Computed values

Calculations on a substitutional Te impurity at the P site next to an interstitial H atom (Te_P–H_i) in cubic gallium phosphide (charge +1, spin 1/2, about Cs symmetry, nucleus: P with 4 Ga at 2.36 Å, 2.36 Å from the atom with the most spin) with DD-PBE0 on HSE06 geometries (remark: this charge is never the stable one; the isotropic part lacks core polarization) yield an isotropic ³¹P hyperfine coupling a of 65.9 MHz and an axial ³¹P hyperfine coupling b (A∥ = a + 2b) of 11.8 MHz.
Calculations on PH3/Ni(100), clean surface (coverage 1.04 per nm², intact) with r2SCAN+rVV10 (remark: at best metastable, as a reacted form is lower in r2SCAN+rVV10) yield a shortest bond from adsorbate P to surface Ni of 2.10 Å and a largest change in P-H bond length on adsorption of -0.004 Å.
Calculations on an O atom (bonded to 4 In; 3.08 Å from the defect) at interstitial H (charge +1; as a hydroxyl; nearest metals In at 2.4 Å, In at 2.6 Å, In at 2.7 Å, In at 2.8 Å and In at 3.1 Å) in In-Ga-Zn oxide (amorphous, 10:1:1 metal atomic ratio) with r²SCAN (remark: such values missed their lab check; a learned potential made the glass; the sign means little, as η is near 1) yield a quadrupole coupling C_Q of ¹⁷O of -2.43 MHz and a field-gradient asymmetry η of 0.90.
Calculations on an ordered monolayer of the amine C10H6F17N (R-NH2 → RNH2*, R = 1H,1H,2H,2H-perfluorodecyl) on clean ruthenium (0001) surface (3.17 molecules per nm², 2 per cell) with optB88-vdW on rev-vdW-DF2 geometries (remark: not checked against measurements) yield a reaction energy per molecule (from the uncoated surface and the gas, negative if favourable) of -2.26 eV.